Computed values

(10-12)-oriented Pt3AgSn4 surface (P-3m1); DFT-r2SCAN; surface energy: 1.0 J m⁻²
(031)-oriented PaVO5 surface (Pbcm); DFT-r2SCAN; ionization energy: 7.1 eV
Mg4SnGe11Se24 (P2); r2SCAN+rVV10; bulk modulus B: 42 GPa
In4TiRu(BO3)6 (P-1); DFT-r2SCAN; crystallographic density D_x: 5.28 g/cm^3; cohesive energy per atom: 5.91 eV per atom
Sc2Ru5RhAl4 (P-3m1); SCAN (remark: the magnetic order is undecided); maximum on-site magnetic moment: 0.12 Bohr magnetons; magnetization: 0.02 T; spin polarization ratio at the Fermi energy (absolute value): 11 %; magnetic energy difference ΔE = E_other − E_FM (lowest-energy other order): -1 meV per magnetic atom
(001)-oriented Ti4TaC5 surface (I4/m); DFT-r2SCAN; work function φ: 4.1 eV
GeSb6Te (Pm); r2SCAN+rVV10; crystallographic density D_x: 6.48 g/cm^3; decomposition energy (negative if stable): 41 meV per atom; cohesive energy per atom: 2.90 eV per atom; density of states at the Fermi level: 0.05 per eV per atom
AgHF2 (I4/mcm), (213) surface; DFT-r2SCAN; surface energy: 0.3 J m⁻²
Al2GeTe2 (P3m1); r2SCAN+rVV10; shear modulus: 18 GPa; E: 46 GPa
Mg3BeGa5 (P321); DFT-r2SCAN; volume: 17 A^3/atom
BaAu2O4 (I41/a); DD-r2SCANH with spin-orbit coupling; lowest direct band-to-band transition energy minus band gap in DD-r2SCANH: 0.00 eV
AgAu2ScGa2O6 (C2/m), (010) surface; DFT-r2SCAN; surface energy: 1.0 J m⁻²
Sb3AsTe6 (P2_1/m); r2SCAN+rVV10; magnetic moment: 0.0 μB per atom
NaAlB4 (P6/mmm); DFT-r2SCAN; bulk modulus B: 132 GPa
La2IrSi3 (C2221); r2SCAN+rVV10; volume: 21 A^3/atom
Cr3Ir2Au2 (P2/m), (001) surface; RPBE; RPBE adsorption energy of CO: -1.08 eV
Y2O2(O2) (C2/m); DFT-HSE06; computed direct band gap: 5.09 eV
(010)-oriented TlGa9(OH)10F20 surface (P-1); DFT-r2SCAN; surface energy: 0.8 J m⁻²
Ir9Si5 (P-3m1); DFT-r2SCAN; bulk modulus B: 272 GPa
(100)-oriented Zr2IrPtAuHg surface (Amm2); DFT-r2SCAN; surface energy: 1.3 J m⁻²
Li3Ag14GaBr18 (P31m); DD-RSH-CAM with spin-orbit coupling; computed smallest vertical gap relative to the band gap E_g, both from DD-RSH-CAM: 0.17 eV
(103)-oriented LaHf2Ir2 surface (I4/mmm); DFT-r2SCAN; work function φ: 3.3 eV
Al3Mo7N12 (P312); DFT-r2SCAN; magnetic moment: 0.0 μB per atom
CsRe12Si10Sb2 (P4/mmm); DFT-r2SCAN; volume: 16 A^3/atom